PBEsol gives HfNbCSi (P-3m1) a computed VBM–CBM gap of 0.0 eV. HSE06 predicts that Zr2Si (I4/mcm) (uniaxially strained by -2.4% along [110]) has a computed VBM–CBM gap of 0.0 eV. Experimentally, unstrained Zr2Si (tetragonal, I4/mcm) has a band gap of 0 eV (metallic, no gap). r2SCAN+rVV10 predicts that C6Cl4S6Fe2 (C2/m) (at a pressure of 2 GPa) has a computed VBM–CBM gap of 1.8 eV. r2SCAN predicts that Ti3CrCN (Amm2) (120° spin spiral) has a computed VBM–CBM gap of 0.0 eV. LAK gives HfZrO4 (Pmmn) a computed VBM–CBM gap of 4.9 eV. r2SCANh gives HfPt2Se5Te (Cm) a computed VBM–CBM gap of 1.1 eV. RS-DDH gives ZrMo2O8 (C2/m) (uniaxially strained by +0.8% along [001]) a computed VBM–CBM gap of 4.9 eV. HSE06 predicts that AgMnTiS4 (Imma) ((001)-plane biaxial strain: -1.5%) (remark: doubtful) has a computed VBM–CBM gap of 0.3 eV. HSE06+D3(BJ) gives C6H4ClNO (P21) (at a pressure of 1 GPa) a computed VBM–CBM gap of 2.6 eV. LDA gives ScTaRu (Pmmm) (using the HfScRu cell parameters) a computed VBM–CBM gap of 0.0 eV. mBEEF predicts that TiRu4Al3 (P4/mmm) has a computed VBM–CBM gap of 0.0 eV. r2SCAN gives Ca2Rh3Zn (R-3m) (uniaxial ε_[0001] = +2%, ε_⊥ = 0) a computed VBM–CBM gap of 0.0 eV. HSE12s gives γ-TiCu (P4/nmm) (+1.5% shear deformation between [110] and [001]) a computed VBM–CBM gap of 0.0 eV. HSE03 predicts that BaAg2GeSi (I4mm) has a computed VBM–CBM gap of 0.0 eV. HISS predicts that Pb2ZnSeTe2 (I4/mmm) has a computed VBM–CBM gap of 0.6 eV. HSE06+D3 predicts that C6H10Br2N2Pt (P21/c) (at 4 GPa) has a computed VBM–CBM gap of 3.6 eV.